First-principles data

Formula & Symmetry & Functional & Frequency of the lowest Γ-point optical mode (negative values denote imaginary frequencies) [cm-1] \\
\hline
Zr₃CoNi₂Al₃ & #189 & PET-OMat-S (machine-learned potential) & 126.6 \\
Ti₅WMn₄ & #123 & DFT-r2SCAN & 45.89 \\